hexagonal HfOsSi (No. 189), at the r2SCAN equilibrium geometry by r2SCAN + SOC + Boltzmann transport with a constant mean free path (remark: the same calculation in r2SCAN missed its lab check; so anisotropic that a polycrystal's value can lie far from the mean) => apparent charge-carrier density from the modulus of the mean Hall constant at 295 K 1.38 ×10²² cm⁻³, 295 K Hall mobility per nm of MFP 3.04 cm²/Vs
bcc Mo(110) / Os2Al3-type Os2Al3(110) junction, bottom-to-top order, 13:3 surface-cell match, maximum strain 1.9%, 2° twist between close-packed rows of successive crystals by PBEsol + SOC + Landauer transport (remark: the same calculation in r2SCAN missed its lab check on sharp joins of pure metals; an idealized interface) => AR 2.62 fΩ m², mean electron reflectivity seen from the lower Mo 78.5 %, mean electron reflection probability, upper Os2Al3 side 53.1 %, areal Landauer conductance 0.2515 ×10¹⁵ S/m²
β-Si3N4, gold at an interstitial site (Au_i), spin state with total moment 0 μB for defect charge +1 and 1 μB for defect charge 0 by HSE06 + one-dimensional multiphonon theory (remark: other routes probably dominate; such values missed their lab check badly, and real capture can be far faster) => hole capture cross section by direct multiphonon emission at 150 K for the defect in charge state 0 2.1e-24 cm², hole capture cross section by direct multiphonon emission at 450 K for the defect in charge state 0 1.7e-23 cm², hole trapping coefficient at 300 K via direct multiphonon emission, trap charge state 0 prior to capture 4.8e-17 cm³/s, E_a of the hole-capture cross-section σ_p(T) around 300 K (initial charge state q = 0) 0.06 eV
MoF6 adsorbed on chlorinated rutile TiO2(110), with 2.6 terminal Cl and 2.6 bridging Cl per nm², coverage 0.87 per nm², intact by r2SCAN+rVV10 => Bader charge on the adsorbate (net, positive for electron loss) -0.08 e, VL shift upon adsorption -0.47 eV
gas-phase reaction Hf(NMe2)3(acac) → Hf(NMe2)2(acac) + NMe2, acac: acetylacetonato by a collision-limit estimate on ωB97M(2)//PBE0-D3(BJ) (remark: not checked against measurements) => log10 of the upper limit to the high-pressure-limit rate constant (s⁻¹) at 200 °C -15.7, log10 of the upper limit to the high-pressure-limit rate constant (s⁻¹) at 300 °C -9.5, log10 of the upper limit to the high-pressure-limit rate constant (s⁻¹) at 400 °C -5.1
Cl at the Σ13 (431)[-111] symmetric tilt grain boundary in bcc Mo, most stable site, one solute atom per 1.01 nm² by r2SCAN meta-GGA => minimum Cl-Mo distance from the solute 2.30 Å, atoms-in-molecules (AIM) charge of the Cl solute atom -0.98 e, Voronoi polyhedral volume of the Cl solute atom 13.5 Å³
AlH(CH3)Cl(ads) → AlHCl(ads) + CH3(ads) on mixed-terminated (Al/Rh) RhAl(110) by harmonic transition-state theory on optB88-vdW//rev-vdW-DF2 (remark: the same calculation in rev-vdW-DF2 missed its lab check on barriers; a bond is so stretched that an adsorbate may be little more than its pieces) => log₁₀(k_−1/s⁻¹), reverse step, per site with θ = 1 for each reacting adsorbate, T = 300 °C 9.5
the reactant complex of the gas-phase reaction HfI4 + SiH(OSiH3)3 → HfHI3 + SiI(OSiH3)3, singlet; second reactant: a molecular model of a hydride; surface modeled: silica by PBE0-D3(BJ)//ωB97X-D3(BJ) (remark: not checked against measurements) => relative enthalpy at 298 K (vs. separated reactants) -38.5 kJ/mol
cubic Cu (No. 225), interstitial-substitutional C-S pair (S on the Cu site), separated by 4.03 Å, 1 host atom adjacent to both, 6 Cu around C, 108-site supercell by r2SCAN meta-GGA => displacement of S from the ideal lattice site 0.06 Å
Mo(NMe2)4 adsorbed on Si(100)-(2×1), with one Cl on each dimer atom, adsorbed without dissociation, 0.85/nm² by r2SCAN+rVV10 (remark: not checked against measurements; the gap nearly closes, so it's sensitive to the cell and method) => adsorption energy E_ads (negative = exothermic) -1.09 eV
C6H6 adlayer on the Si-terminated TiSi(210) surface (b < c < a), simulation cell of 0.97 nm² in the surface plane by optB88-vdW//rev-vdW-DF2 (remark: not checked against measurements) => average E_ads at 1.0 adsorbates/nm², negative for exothermic adsorption -0.73 eV, average E_ads at 2.1 adsorbates/nm², negative for exothermic adsorption -0.75 eV, average E_ads at 3.1 adsorbates/nm², negative for exothermic adsorption -0.74 eV, average E_ads at 4.1 adsorbates/nm², negative for exothermic adsorption -0.76 eV
W((CH3)3CN)(N(CH3)2)2 adsorbed on Si-terminated tetragonal WSi2(112) by r2SCAN+rVV10//rev-vdW-DF2 (remark: the same calculation in rev-vdW-DF2 missed its lab check) => ΔE_form (ref. W(s), CH4(g), NH3(g), H2(g)) 4.67 eV
gaseous ZnCl(dmp), name: chloro(3-dimethylaminopropyl)zinc by r2SCAN-D4//ωB97X-D3(BJ) (remark: not checked against measurements) => IP_vert 8.25 eV, adiabatic ionization energy 7.72 eV
dissociation of adsorbed SiO into adsorbed O and Si on the Ni/Si-terminated NiSi(111) surface by harmonic transition-state theory on RPBE//rev-vdW-DF2 => log10(k_f/s⁻¹) at 200 °C 0.5, log10(k_f/s⁻¹) at 300 °C 2.8, log10(k_f/s⁻¹) at 400 °C 4.4, log₁₀(k_−1/s⁻¹), reverse step, per site with θ = 1 for each reacting adsorbate, T = 300 °C 1.7, log10 of the fraction of gas-phase collisions with the surface that lead to reaction at 300 °C 0.0
rhombohedral ZnInGaO4 (No. 160), gold-for-indium substitution (Au_In), ordered cell, q = +2, no phonon-electron scattering, isotropic average by PBEsol (partly with r2SCAN force constants) + T-matrix and Boltzmann transport (remark: the same calculation in r2SCAN missed its lab check on dopants that give free carriers; the defect's scattering is probably a little low; the change in the bonds probably reaches beyond the atoms calculated; the real, disordered material conducts heat much less well) => κ_L at 300 K with 1 × 10¹⁷ defects/cm³ 23.2 W/(m·K), κ_L at 300 K with 1 × 10¹⁸ defects/cm³ 23.2 W/(m·K), κ_lat(300 K) at a defect concentration of 1×10¹⁹ cm⁻³ 22.7 W/(m·K), lattice thermal conductivity (LTC) with 1 × 10^20 defects/cm^3 at T = 300 K 19.6 W/(m·K), lattice thermal conductivity at 300 K for a defect concentration of 1 × 10²¹ cm⁻³ 11.6 W/(m·K)
C2H4* → CH2CH* + H* on Ir(111) precovered with 3.9 C/nm², simulation cell of 1.03 nm² in the surface plane by harmonic transition-state theory on r2SCAN+rVV10//rev-vdW-DF2 (remark: the same calculation in rev-vdW-DF2 missed its lab check on clean surfaces' barriers; the search may have missed a lower arrangement of the layer; any barrier to entering the layer is left out) => common logarithm of the reaction probability per surface collision from the gas phase at 300 °C, layer blocking not included 0.0
Pca2₁ Hf0.5Zr0.5O2 with 6.25% Y on cation sites, compensated by vacancies on 1.56% of O sites, (111) film, +1% biaxial strain, Hf15Zr15Y2O63 SQS cell, homogeneous polarization switching via the tetragonal phase by HSE06 on r2SCAN+rVV10 geometries => calculated bandgap (at the transition state) 5.30 eV
gaseous SiCl3⁻, singlet, anion of: silicon trichloride by ωB97X-D3(BJ) => Si Hirshfeld charge -0.05 e, q_Hirshfeld per Cl atom -0.32 e
gaseous NiF, name: nickel monofluoride by ωB97M-V without VV10//ωB97X-D3(BJ) => permanent dipole moment 5.29 D
sinoite (Si2N2O), fluorine-oxygen pair (F_O–O_N), charge state 0 by r2SCAN meta-GGA => Bader charge of one O atom 4.3 Å from the defect center -1.63 e, Bader charge of one O atom 4.5 Å from the defect center -1.63 e, Bader charge of one N atom 4.7 Å from the defect center -2.31 e, Bader charge of one N atom 4.9 Å from the defect center -2.31 e
rhombohedral LiNbO3 (No. 161), cleavage along the (11-20) plane, LiNbO3 prototype by r2SCAN meta-GGA (remark: this method missed its lab check; a lower structure may be missing; leaves out plastic flow and lattice trapping) => minimum Griffith mode-I fracture toughness over crack-front directions 0.64 MPa m^0.5, mode I critical stress intensity factor from the Griffith criterion, maximized over crack-front directions 0.67 MPa m^0.5
gas-phase reaction SiCl(CH3)3 + HOSiH2OSiH2OH → Si(CH3)3(OSiH2OSiH2OH) + HCl, second reactant: a molecular model of a pair of neighbouring silanols; surface modeled: silica by ωB97X-D3(BJ) => H-O Mayer bond order (longer reacting bond in the second reactant) 0.93
Si3Ge (P-4m2) with P on 1.56% of the Ge sites (1.9×10²⁰ cm⁻³), ordered alloy, periodic array of neutral dopants, at the undoped r2SCAN lattice, no spin-orbit coupling by TASK on r2SCAN geometries (remark: the same calculation in HSE06 missed its lab check; the sampled k-points may miss some valleys) => optical effective mass for the same electron doping modelled by a uniform neutralising background instead of dopants 0.445 mₑ, bare plasma energy of the jellium-doped host at the same electron density 0.764 eV
H2O2 adsorbed on hydroxylated α-Al2O3(0001), with 15.3 bridging OH per nm², coverage 0.73 per nm², intact by r2SCAN+rVV10 => shortest hydrogen-to-acceptor distance, O-H···O, with the H from the adsorbate 1.58 Å, largest change in d(O–H) from the free to the adsorbed molecule 0.047 Å, largest change in oxygen-oxygen bond length on adsorption 0.003 Å